Calculated properties

Zn(C₂H₅)₂* on Cl-precovered Ir(111), 6.8 Cl nm⁻², 1.03 nm² cell | r²SCAN+rVV10//rev-vdW-DF2 (remark: the same calculation in rev-vdW-DF2 missed its lab check on clean surfaces; an adsorbed state may be short-lived; it may split as it lands) | chemisorption or physisorption energy (negative if bound): -1.51 eV | coverage-induced change in adsorption energy from the clean surface (positive if weaker): 1.01 eV
Hacac adsorbed on Al-terminated Ni2Al3(10-11), Hacac: acetylacetone (enol) | RPBE//rev-vdW-DF2 (remark: the same calculation in rev-vdW-DF2 missed its lab check) | chemisorption or physisorption energy (negative if bound): -1.48 eV | formation energy referenced to gas-phase CH₄, H₂O and H₂: 4.63 eV
atomic I adsorbed on Ru(0001) precovered with 5.9 C2H5 per nm², 1.02 nm² cell | r²SCAN+rVV10//rev-vdW-DF2 (remark: the same calculation in rev-vdW-DF2 missed its lab check on clean surfaces) | chemisorption or physisorption energy (negative if bound): -3.02 eV | coverage-induced change in adsorption energy from the clean surface (positive if weaker): 0.88 eV
MoO₂Cl₂ adsorbed on hydroxylated MgO(111), with 13.1 bridging OH per nm², coverage 1.09 per nm², intact | r²SCAN+rVV10 (remark: not checked against measurements; a bond of the surface opens) | E_slab+ads − E_slab − E_ads,free: -1.26 eV
SiH3N(CH3)2 adsorbed on Si-terminated PtSi(011) (axes b < a < c) precovered with 3.8 CH2CHCH2 per nm², 1.58 nm² cell | r²SCAN+rVV10//rev-vdW-DF2 (remark: the same calculation in rev-vdW-DF2 missed its lab check on clean surfaces) | chemisorption or physisorption energy (negative if bound): -0.46 eV
MoO₂Cl₂ adsorbed on GaAs(100)-(2×2), ending in As dimers with one H each, coverage 0.78 per nm², intact | r²SCAN+rVV10 (remark: not checked against measurements) | E_slab+ads − E_slab − E_ads,free: -0.81 eV
CF₃CHO on the (100) surface of rhodium | RPBE//rev-vdW-DF2 (remark: the same calculation in rev-vdW-DF2 missed its lab check) | chemisorption or physisorption energy (negative if bound): -0.41 eV | energy of formation from H₂O(g), CH₄(g), HF(g) and H₂(g): 4.91 eV
Ni(CH₂CHCH₂)₂ adsorbed on Ni-terminated δ-Ni₂Si(100) (axes b < a < c) precovered with 6.7 CH₃ per nm², 1.05 nm² cell | r²SCAN+rVV10//rev-vdW-DF2 (remark: the same calculation in rev-vdW-DF2 missed its lab check on clean surfaces) | chemisorption or physisorption energy (negative if bound): -0.55 eV
CH₃ adsorbed on Al-terminated Al₃Ta(110) precovered with 7.2 Br per nm², 1.4 nm² cell | optB88-vdW//rev-vdW-DF2 (remark: the same calculation in rev-vdW-DF2 missed its lab check on clean surfaces; the surface itself rearranges; the layer rearranges into a lower form than its reference; may include a further rebuilding of the surface) | chemisorption or physisorption energy (negative if bound): -1.81 eV | coverage-induced change in adsorption energy from the clean surface (positive if weaker): 0.33 eV
HfCp(NMe2)3 adsorbed on Si(100)-(2×1), with one NH2 and one H on each dimer, and every NH2 on the same side of the row, coverage 0.85 per nm², intact | rev-vdW-DF2//r²SCAN+rVV10 (remark: not checked against measurements) | E_slab+ads − E_slab − E_ads,free: -0.67 eV
RuCp2 adsorbed on GaN(10-10), with one F on each top Ga and one H on each top N, coverage 1.01 per nm², intact | r²SCAN+rVV10 (remark: not checked against measurements; the gap nearly closes, so it's sensitive to the cell and method) | E_slab+ads − E_slab − E_ads,free: -0.63 eV
GaEt3 adsorbed on Ge(100)-(2×1), with one Cl on each dimer atom, coverage 0.78 per nm², intact | rev-vdW-DF2//r²SCAN+rVV10 (remark: not checked against measurements; at best metastable, as a reacted form is lower in r2SCAN+rVV10) | E_slab+ads − E_slab − E_ads,free: -0.47 eV